Within DFT-r2SCAN, YAuSi (Pnma) is found to have a density of states within about 0.4 eV of the Fermi level of 0.339 states/eV per atom.

Within DFT-PBEsol, a Zn_Al center in Al₁₂W (#204) (1 in every 24 substituted) is found to have a density of states within about 0.4 eV of the Fermi level of 0.386 states/eV per atom.

A Zr_Ta center in Au₅Ta (#38) (1 in every 6 substituted) was studied in HISS, where its density of states within about 0.4 eV of the Fermi level equals 0.379 states/eV per atom.

Ru5PdGa5Pb (P1) (far pair) was studied in r2SCAN+SOC, where its density of states within about 0.4 eV of the Fermi level equals 0.470 states/eV per atom.

CoFeNi₃ (#156) was studied in MS-B86bl, where its density of states within about 0.4 eV of the Fermi level equals 0.947 states/eV per atom, its spin polarisation near the Fermi level equals -65.93 % and its largest spin moment on one atom equals 2.615 μB.

Au substituting for Ru in RuIrCo (I4mm) (1 in 9) was studied in r2SCAN+rVV10, where its density of states within about 0.4 eV of the Fermi level equals 1.089 states/eV per atom, its spin polarisation near the Fermi level equals -11.44 %, its net spin moment of the cell equals 18.44 μB and its largest spin moment on one atom equals 1.876 μB.

Ca₂Co₄Ga₅Ge (#1) (two solute atoms far from each other) was studied in DFT-PBEsol, where its density of states within about 0.4 eV of the Fermi level equals 0.637 states/eV per atom and its interaction energy of the pair (negative for attraction) equals -0.152 eV.

Within DFT-HSE06, a Zr_U center in B₃ReU (#194) (1 in every 12 substituted) is found to have a density of states within about 0.4 eV of the Fermi level of 0.288 states/eV per atom.

Within DFT-PBEsol, P substituting for Si (site 13 of 13) in Ge2Si13C (Cm) (1 in 39) is found to have a density of states within about 0.4 eV of the Fermi level of 0.087 states/eV per atom.

Within DFT-PBEsol, InSb-IV (Cmcm) is found to have a density of states within about 0.4 eV of the Fermi level of 0.381 states/eV per atom.

Within DFT-PBEsol, a V_Y× center (site 1 of 2) in AgAlY (#187) (36-site supercell) (remark: doubtful: a label or description may not fit the structure that was computed) is found to have a density of states within about 0.4 eV of the Fermi level of 0.644 states/eV per atom.

A Ge_Al center in manganese aluminum boride MAB phase (1 in every 5 substituted) was studied in DFT-PBEsol, where its density of states within about 0.4 eV of the Fermi level equals 0.620 states/eV per atom, its spin polarisation near the Fermi level equals 11.94 %, its net spin moment of the cell equals 3.13 μB and its largest spin moment on one atom equals 0.346 μB.

Within r2SCAN+SOC, a Bi_Nb center (7-fold site) in Nb₅Se₄ (#87) (1 in every 15 substituted) is found to have a density of states within about 0.4 eV of the Fermi level of 0.519 states/eV per atom.

Ta3NbMoS10 (Cm) was studied in MVS (remark: doubtful: the average over energy may be far from the value at the Fermi level itself, and can even change the other way), where its density of states within about 0.4 eV of the Fermi level equals 0.503 states/eV per atom.

Within HSEsol, a Hg_Ag center (site 2 of 3) in AgInNi₂ (#187) (1 in every 9 substituted) is found to have a density of states within about 0.4 eV of the Fermi level of 0.455 states/eV per atom.

AlO₃Ti (#62) was studied in PBEsol+SOC, where its density of states within about 0.4 eV of the Fermi level equals 0.447 states/eV per atom, its largest spin moment on one atom equals 0.911 μB and its largest orbital moment on one atom, in size equals 0.032 μB.

A vanadium-on-Rh substitution in L12 Rh₃Ta (1 in every 24 substituted) was studied in DFT-PBEsol, where its density of states within about 0.4 eV of the Fermi level equals 0.621 states/eV per atom, its spin polarisation near the Fermi level equals 1.18 %, its net spin moment of the cell equals 0.928 μB and its largest spin moment on one atom equals 0.737 μB.

Within DFT-PBEsol, Pd substituting for Cu in AgCu4Bi (F-43m) (1 in 16) is found to have a density of states within about 0.4 eV of the Fermi level of 0.302 states/eV per atom.

Within HSE03, a Bi_Si center (9-fold site) in ZrNiAl-type RuScSi (1 in every 9 substituted) is found to have a density of states within about 0.4 eV of the Fermi level of 0.220 states/eV per atom.

A Zr_W center in C₃Nb₅W (#156) (1 in every 4 substituted) was studied in DFT-HSE06, where its density of states within about 0.4 eV of the Fermi level equals 0.293 states/eV per atom.

A V_Nb× center (site 1 of 2) in Mo₄Nb₃W (#123) (32-site supercell) was studied in DFT-HSE06, where its density of states within about 0.4 eV of the Fermi level equals 0.547 states/eV per atom.

Within optB88-vdW, a vanadium-on-Sc substitution in AlB2-type scandium diboride (#191) (1 in every 8 substituted) is found to have a density of states within about 0.4 eV of the Fermi level of 0.267 states/eV per atom.

Within DFT (LDA), a Sn_Si center in HfSiW (#62) (1 in every 8 substituted) is found to have a density of states within about 0.4 eV of the Fermi level of 0.416 states/eV per atom.

A V_Sc× center in HfN₂Sc (#166) (28-site supercell) was studied in DFT-PBEsol, where its density of states within about 0.4 eV of the Fermi level equals 0.194 states/eV per atom.

Within BEEF-vdW, a Zn_Ga center (next to 1 Au and 2 Ga) in Au₂Ga₄Sc₃ (#12) (1 in every 16 substituted) is found to have a density of states within about 0.4 eV of the Fermi level of 0.520 states/eV per atom.

A N_C center (site 1 of 2) in BiC₃Ti₄ (#194) (dopant: N, 16.7%) was studied in DFT-HSE06, where its density of states within about 0.4 eV of the Fermi level equals 0.380 states/eV per atom.

Within DFT (LDA), a neutral H interstitial in ZrAl3 (C2/m) (32-atom cell) is found to have a density of states within about 0.4 eV of the Fermi level of 0.261 states/eV per atom.

Within v2-sregTM, Hf₄N₃Si (#194) is found to have a density of states within about 0.4 eV of the Fermi level of 0.365 states/eV per atom.

In substituting for Zn in Ni6Zn2N (P4/mmm) (1 in 8) was studied in vdW-DF3-opt1, where its density of states within about 0.4 eV of the Fermi level equals 0.749 states/eV per atom.

A Ga_Pt center (site 1 of 2) in Pt₄Se₁₀Ti (#164) (1 in every 12 substituted) was studied in r2SCAN+D3(BJ)-ATM, where its density of states within about 0.4 eV of the Fermi level equals 0.237 states/eV per atom.

An Y_V center (site 1 of 3) in Ba₅O₁₄V₅ (#164) (1 in every 5 substituted) was studied in DFT-PBEsol, where its density of states within about 0.4 eV of the Fermi level equals 0.264 states/eV per atom, its spin polarisation near the Fermi level equals 79.28 %, its net spin moment of the cell equals 5 μB and its largest spin moment on one atom equals 1.399 μB.

Within optB88-vdW, AuSnTa₆ (#200) is found to have a density of states within about 0.4 eV of the Fermi level of 1.203 states/eV per atom.